First-principles data

vacancy-compensated Ca-doped Pca2₁ HfO₂, Ca on 6.25% of cation sites and vacancies on 3.12% of O sites, clamped to the polar phase's (001) plane at +2% biaxial strain, in its own lowest orientation, one quasi-random Hf30Ca2O62 cell | r²SCAN+rVV10 | mean Bader charge of Ca: 1.59 e | mean Bader charge of Hf: 2.72 e | mean Bader charge of O: -1.37 e